Calculated properties

According to RPBE//r²SCAN+rVV10, an inhibitor layer of aniline (bound by aniline → C6H6N* + ½ H2) on bare TaN(100) (cubic, distorted) (simulation cell cross-section 1.54 nm²) (remark: r2SCAN+rVV10 missed its lab check on layers' densities and losses; its electronic state is in doubt) has a reaction energy per newly adsorbed molecule as the surface density rises from 0 to 0.6 molecules/nm² of -0.54 eV.

According to r²SCAN+rVV10, an inhibitor layer of (tert-butyl)(dimethylamino)dimethylsilane (bound by SiMe2(tBu)(NMe2) → SiC8H20N* + ½ H2) on bare Ru(0001) (1.57 nm² cell) (remark: this method missed its lab check on layers' densities and losses) has a reaction energy per newly adsorbed molecule as the surface density rises from 0 to 0.6 molecules/nm² of -1.62 eV.

At the r²SCAN+rVV10 level, an inhibitor layer of 1-hexene (bound by BuCHCH2 → BuCHCH2*) on bare Mo(110) (1.54 nm² cell) (remark: this method missed its lab check on layers' densities and losses; another form of the layer is likelier) shows a reaction energy per newly adsorbed molecule as the surface density rises from 0 to 0.7 molecules/nm² of -2.40 eV.

At the rev-vdW-DF2//r²SCAN+rVV10 level, an inhibitor layer of (dimethylamino)trimethylsilane (bound by SiMe3(NMe2) + H* → SiC3H9* + C2H7N) on Si0.5Ge0.5(100), with OH on each dimer's Si and H on its Ge, on alternate sides of the row (1.22 nm² cell) (remark: r2SCAN+rVV10 missed its lab check on layers' densities and losses) shows a reaction energy per newly adsorbed molecule as the surface density rises from 0 to 0.8 molecules/nm² of -0.98 eV.

At the optB88-vdW//r²SCAN+rVV10 level, an inhibitor layer of (dimethylamino)dimethyl(3,3,3-trifluoropropyl)silane (bound by SiMe2(C2H4CF3)(NMe2) → SiC7H15NF3* + ½ H2) on bare TiN(100) slab (simulation cell cross-section 1.78 nm²) (remark: r2SCAN+rVV10 missed its lab check on layers' densities and losses; this layer may not form) shows a reaction energy per newly adsorbed molecule as the surface density rises from 0 to 0.6 molecules/nm² of -1.07 eV.

At the r²SCAN+rVV10 level, an inhibitor layer of benzoic acid (bound by PhCOOH + OH* → C7H5O2* + H2O) on amorphous HfO2 with 6.7 OH/nm² (simulation cell cross-section 1.19 nm²) (remark: this method missed its lab check on layers' densities and losses; one patch of a glass that a learned potential made) shows a reaction energy per newly adsorbed molecule as the surface density rises from 0 to 0.8 molecules/nm² of -0.76 eV.